Q: What does r2SCAN+D3(BJ) give for Hf₂Zr₂Se₇Te (Cm) (under 1.5 GPa)?
A: The largest Zr–ligand distance in the first coordination shell is 2.878 angstrom and the dilatation ΔV/V is -4.386 %.

Q: What does r²SCAN give for ZrCoGe (Pnma) (+2% uniaxial deformation along [010])?
A: The largest Zr–ligand distance in the first coordination shell is 3.510 angstrom and the mean transverse strain ε_trans is -0.611 %.

Q: What does r²SCAN give for ZrMoSi (Pnma) (under biaxial strain of -0.75% in the (001) plane)?
A: The largest Zr–ligand distance in the first coordination shell is 3.084 angstrom and the lattice strain perpendicular to the (001) planes is 0.465 %.

Q: What does r²SCAN give for Hf₄Zr₂FeAs₂ (Amm2) (-1% uniaxial deformation along [010])?
A: The largest Zr–ligand distance in the first coordination shell is 2.555 angstrom and the mean transverse strain ε_trans is 0.325 %.